DFT results

HSE06 on r2SCAN+rVV10 geometries gives indium-doped, cation-deficient ZnO, hexagonal BN-like polymorph with planarity enforced, 12.5% dopant and 6.25% compensating vacancies on cation sites (zero pressure, one Zn39In6O48 SQS) (remark: not checked against measurements) a VBM relative to wurtzite, aligned at the anions of -0.22 eV and a conduction band minimum relative to that of the wurtzite phase, anion-aligned of 0.07 eV.

HSE06 on r2SCAN+rVV10 geometries gives layered hexagonal (held flat) Al0.75Sc0.25N with Si on 2.08% of the cation sites and C on 2.08% of the anion sites (stress-free, one quasi-random Al35Sc12SiCN47 cell) (remark: not checked against measurements) a VBM relative to wurtzite, aligned at the anions of 0.84 eV and a conduction band minimum relative to that of the wurtzite phase, anion-aligned of -0.33 eV.

HSE06 on r2SCAN+rVV10 geometries predicts that Mg/Ge co-doped rocksalt GaN with 25% Mg and 25% Ge on the cation sites (zero pressure, one Ga24Mg12Ge12N48 SQS) (remark: not checked against measurements) has a VBM relative to wurtzite, aligned at the anions of -0.32 eV and a conduction band minimum relative to that of the wurtzite phase, anion-aligned of -0.31 eV.

HSE06 on r2SCAN+rVV10 geometries gives halite-type Zn0.67Mg0.33O with strontium replacing 4.17% of the host cations (zero pressure, one Zn30Mg16Sr2O48 SQS) (remark: not checked against measurements) a VBM relative to wurtzite, aligned at the anions of 0.37 eV and a conduction band minimum relative to that of the wurtzite phase, anion-aligned of 0.46 eV.

HSE06 on r2SCAN+rVV10 geometries gives rock salt Al0.67Sc0.33N with C on 2.08% of the anion sites and O on 2.08% of the anion sites (zero pressure, one Al32Sc16CN46O SQS) (remark: not checked against measurements) a VBM relative to wurtzite, aligned at the anions of 0.50 eV and a conduction band minimum relative to that of the wurtzite phase, anion-aligned of -0.83 eV.

HSE06 on r2SCAN+rVV10 geometries predicts that the layered hexagonal polymorph of GaN (kept unbuckled) with calcium on 18.8% of the metal sites and 6.25% of the nitrogen sites vacant for charge balance (zero pressure, one Ga39Ca9N45 SQS) (remark: not checked against measurements) has a VBM relative to wurtzite, aligned at the anions of 0.40 eV and a conduction band minimum relative to that of the wurtzite phase, anion-aligned of 0.36 eV.

HSE06 on r2SCAN+rVV10 geometries gives halite-type ZnS with calcium replacing 25% of the host cations (zero pressure, one Zn36Ca12S48 SQS) (remark: not checked against measurements) a VBM relative to wurtzite, aligned at the anions of 0.30 eV and a conduction band minimum relative to that of the wurtzite phase, anion-aligned of -0.28 eV.

HSE06 on r2SCAN+rVV10 geometries predicts that Li/Si co-doped rocksalt GaN with 4.17% Li and 8.33% Si on the cation sites (zero pressure, one Ga42Si4Li2N48 SQS) (remark: not checked against measurements) has a VBM relative to wurtzite, aligned at the anions of -0.35 eV and a conduction band minimum relative to that of the wurtzite phase, anion-aligned of -1.22 eV.

HSE06 on r2SCAN+rVV10 geometries gives zinc blende ZnO with Li on 16.7% of the cation sites and Ga on 16.7% of the cation sites (stress-free, one quasi-random Zn32Li8Ga8O48 cell) (remark: not checked against measurements) a VBM relative to wurtzite, aligned at the anions of -0.42 eV and a conduction band minimum relative to that of the wurtzite phase, anion-aligned of 0.01 eV.

HSE06 on r2SCAN+rVV10 geometries gives halite-type Zn0.67Mg0.33O with strontium replacing 16.7% of the host cations (zero pressure, one Zn24Mg16Sr8O48 SQS) (remark: not checked against measurements) a VBM relative to wurtzite, aligned at the anions of 0.28 eV and a conduction band minimum relative to that of the wurtzite phase, anion-aligned of 0.40 eV.

HSE06 on r2SCAN+rVV10 geometries predicts that zb-AlN:Zn,Ge with Zn on 16.7% and Ge on 16.7% of cation sites (zero pressure, one Al32Zn8Ge8N48 SQS) (remark: not checked against measurements) has a VBM relative to wurtzite, aligned at the anions of -0.38 eV and a conduction band minimum relative to that of the wurtzite phase, anion-aligned of 0.03 eV.

HSE06 on r2SCAN+rVV10 geometries predicts that zb-GaN:Be,Hf with Be on 12.5% and Hf on 12.5% of cation sites (zero pressure, one Ga36Be6Hf6N48 SQS) (remark: not checked against measurements) has a VBM relative to wurtzite, aligned at the anions of -0.22 eV and a conduction band minimum relative to that of the wurtzite phase, anion-aligned of -0.10 eV.

HSE06 on r2SCAN+rVV10 geometries gives zinc blende BeO (variable-cell relaxation to zero stress) (remark: not checked against measurements) a VBM relative to wurtzite, aligned at the anions of -0.04 eV and a conduction band minimum relative to that of the wurtzite phase, anion-aligned of -0.98 eV.

HSE06 on r2SCAN+rVV10 geometries gives zb-GaN:Be,Sn with Be on 4.17% and Sn on 4.17% of cation sites (zero pressure, one Ga44Be2Sn2N48 SQS) (remark: not checked against measurements) a VBM relative to wurtzite, aligned at the anions of 0.03 eV and a conduction band minimum relative to that of the wurtzite phase, anion-aligned of -0.22 eV.

HSE06 on r2SCAN+rVV10 geometries gives ZB AlN:Ca,O (2.08% of cations replaced by Ca, 2.08% of anions by O) (zero pressure, one Al47CaN47O SQS) (remark: not checked against measurements) a VBM relative to wurtzite, aligned at the anions of 0.12 eV and a conduction band minimum relative to that of the wurtzite phase, anion-aligned of -1.11 eV.

HSE06 on r2SCAN+rVV10 geometries gives the layered hexagonal polymorph of ZnO (kept unbuckled) with lithium on 4.17% of the metal sites and 2.08% of the oxygen sites vacant for charge balance (zero pressure, one Zn46Li2O47 SQS) (remark: not checked against measurements) a VBM relative to wurtzite, aligned at the anions of -0.03 eV and a conduction band minimum relative to that of the wurtzite phase, anion-aligned of -0.02 eV.

HSE06 on r2SCAN+rVV10 geometries predicts that halite-type ZnO with cobalt replacing 16.7% of the host cations (zero pressure, one Zn40Co8O48 SQS) (remark: not checked against measurements) has a VBM relative to wurtzite, aligned at the anions of -0.04 eV and a conduction band minimum relative to that of the wurtzite phase, anion-aligned of 0.35 eV.